model 2 of the a-HfO2/a-SiO2 interface with a nearby O vacancy and added H, 1.0 Å from interface 1 on the amorphous HfO2 side by HSE (remark: one site in one model; not checked against measurements) → H dissociation energy to interstitial H 5.0 Å into a-HfO2, E_F at the CBM of a-HfO2 -1.46 eV